First-principles data

compound  space group  system  theory  remark  defect–dislocation binding energy at EF = EV + 0.21 eV, positive for attraction [eV]  defect–dislocation binding energy at EF = EV + 0.54 eV, positive for attraction [eV]
elemental silicon  Fd-3m  Lomer edge dislocation with an Al interstitial, Burgers vector 1/2⟨110⟩, line along ⟨110⟩, glide plane (001), core structure: 5/7 ring, one defect per 15.4 Å of line  r2SCAN meta-GGA  this method missed its lab check; the crystal between the cell's cores is strongly sheared  1.15  1.78